1. HfZr3Au2 (110) surface (P4mm), film thickness 9.2 Å: LDA (remark: doubtful: it includes the strain energy of another functional's geometry) γ_surf 2.14 J m-2